| compound | symmetry | functional | lattice constant a [Å] | unit-cell parameter c [Å] | D_calc [g/cm^3] | mean NN distance [Å] |
|---|---|---|---|---|---|---|
| PtAuAg₂ | No. 160 | DFT-PBEsol | 2.812 | 28.34 | 15.61 | 2.812 |